Computed values

Mn(BF4)F (space group C2/c) was studied in r²SCAN+U, where its volume equals 13.1 Å³/atom.

Within r²SCAN+SOC, free carriers (electrons) in hexagonal YbAuSb (space group P6<sub>3</sub>mc) (remark: The undoped crystal's own electrons and holes change the coefficient by 10 μV/K or more up to 10²¹ per cm³ at 300 K, up to 10²¹ at 600 K and up to 10²¹ at 900 K, and the second set's often at heavier doping and lower temperature too. Those values hang on the overlap, and on giving electrons and holes the same relaxation time. r2SCAN can close a real gap) is found to have a Seebeck coefficient at 600 K (doping 1e+18 per cm³) of -102 μV/K, a Seebeck coefficient at 600 K (doping 1e+19 per cm³) of -102 μV/K, a Seebeck coefficient at 600 K (doping 1e+20 per cm³) of -101 μV/K and a Seebeck coefficient at 600 K (doping 1e+21 per cm³) of -88 μV/K.

hexagonal cadmium sulfide (space group P6<sub>3</sub>mc) was studied in r²SCAN+SOC, where its undoped conductivity over relaxation time (900 K) equals 0.00031 ×10¹⁸ per Ω m s.

The Sn 3d5/2 level in tetragonal CZTS (space group I-4) was studied in hybrid DFT (HSE06), where its binding energy from the valence band top equals 483.34 eV.

Ge₂Mn₂Y (space group I4/mmm, tetragonal) was studied in DFT (r2SCAN), where its thermal expansion at 300 K (a) equals 12.9 ppm/K, its thermal expansion at 300 K (b) equals 12.9 ppm/K and its thermal expansion at 300 K (c) equals 14.6 ppm/K.

Free carriers (electrons) in orthorhombic Mg<sub>2</sub>CdZn<sub>2</sub>Se<sub>5</sub> (space group Imm2) was studied in HSE06+SOC, where its Seebeck coefficient at 600 K (doping 1e+18 per cm³) equals -354 μV/K, its Seebeck coefficient at 600 K (doping 1e+19 per cm³) equals -170 μV/K and its Seebeck coefficient at 600 K (doping 1e+20 per cm³) equals -52 μV/K.

Within r²SCAN+SOC, holes in the valence band of monoclinic InSiTe<sub>3</sub> (space group C2/m) (remark: The undoped crystal's own electrons and holes change the coefficient by 10 μV/K or more up to 10¹⁸ per cm³ at 600 K and up to 10¹⁹ at 900 K, and the second set's often at heavier doping and lower temperature too. Those values, of which some even have their sign reversed, hang on the gap, and on giving electrons and holes the same relaxation time. r2SCAN usually makes a gap too narrow. HSE06 gives these bands a gap of 0.91 eV) is found to have a Seebeck coefficient at 300 K (doping 1e+18 per cm³) of 442 μV/K, a Seebeck coefficient at 300 K (doping 1e+19 per cm³) of 257 μV/K, a Seebeck coefficient at 300 K (doping 1e+20 per cm³) of 137 μV/K and a Seebeck coefficient at 300 K (doping 1e+21 per cm³) of 49 μV/K.

Within DFT (r2SCAN), rhombohedral NaCrSeS (space group R3m) (calculated at 300 K) is found to have a lattice thermal conductivity within one 100 nm grain (a) of 6.8 W/(m K), a lattice thermal conductivity within one 100 nm grain (b) of 6.8 W/(m K) and a lattice thermal conductivity within one 100 nm grain (c) of 1.6 W/(m K).